Simulation summary

Formula, Space group, System, Theory, Remark, Result
zinc-blende AlP, "F-43m, #216", Si substituting for P, HSE06, not checked against measurements, 300 K emission peak width (FWHM) for capture of a CBM electron by the 0 charge state 0.38 eV
polar orthorhombic ZrO2, -, Rh substituting for Zr, HSE06, -, "spectral width of the emission at T = 300 K (h⁺ capture, initial q = -2) 0.74 eV"
GeSi3, "P-4m2, #115", "Ir substituting for Ge, atomically ordered alloy", DD-RSH-CAM, this method missed its lab check on levels, 300 K emission peak width (FWHM) for capture of a CBM electron by the +1 charge state 0.19 eV
diamond (C), -, F in an interstitial position, DD-RSH-CAM, a lower state may be missing; not converged with the cell's size; this method missed its lab check on levels, "spectral width of the emission at T = 300 K (h⁺ capture, initial q = -1) 0.45 eV"
4H-SiC, -, "Er substituting for Si, site 2a, first coordination shell 4 × C, average site–C distance 1.88 Å", HSE06, not checked against measurements, 300 K emission peak width (FWHM) for capture of a CBM electron by the 0 charge state 0.48 eV
monoclinic HfO2, -, W substituting for Hf, DD-RSH-CAM, -, 300 K emission peak width (FWHM) for capture of a CBM electron by the +2 charge state 0.72 eV
alpha-Si3N4, P31c, "Re on Si's site, on the 6c site with 4 N neighbours at a mean 1.74 Å", DD-RSH-CAM, -, 300 K emission peak width (FWHM) for capture of a CBM electron by the +1 charge state 0.64 eV
tetragonal GeO2, -, C substituting for O, DD-RSH-CAM, -, "spectral width of the emission at T = 300 K (h⁺ capture, initial q = -1) 0.69 eV"